Computed values

r2SCAN run on LaLuAsBi in #160, at the lattice parameters of LaLuSbBi finished: N(E) within ~0.2 eV of E_F = 0.091 states/eV per atom